With r²SCAN, we obtain for a (10$\bar{1}$0)-oriented surface of Zn$_4$Au$_3$Rh$_2$ (P$\bar{3}$m1) (film thickness 14.8 Å) a work function Φ of 4.62 eV.